{"compound": "MgZn2S2Se", "space_group": "I-4m2", "system": "+0.75% shear strain between [110] and [001]", "method": "DFT (LDA)", "calculated Eg^dir [eV]": 2.109}
{"compound": "Sr2Al2Si2P5N", "space_group": "#1", "method": "PET-OMAD-S (machine-learned potential)", "bulk modulus [GPa]": 77}
{"compound": "FeCuAl", "space_group": "#129", "method": "DFT (r2SCAN)", "remark": "without LO-TO splitting", "highest-frequency Γ mode without LO–TO splitting [1/cm]": 315}
{"compound": "AcInF6", "space_group": "#166", "system": "at 8 GPa", "method": "r2SCAN+D3(BJ)-ATM+SOC", "cell volume per atom [Å^3/atom]": 13.1}